First-principles data

formula & symmetry & system & method & remark & WF [eV] \\
\hline
TiSi2-type TiGe2(100) & - & film 6.3 angstroms in thickness & DFT (LDA) & - & 4.28 \\
ScGe2SbSe5 & P3m1, #156 & free-standing 2D crystal, 2-layer-thick film & optB88-vdW & doubtful & 6.46 \\